DFT results

NiBe₈Si₇As₁₂P₄ (P1) / r²SCAN / volume: 18.2 Å³ per atom
Sr₃Ga₃N₅ (C2/c) / r²SCAN / volume: 15.6 Å³ per atom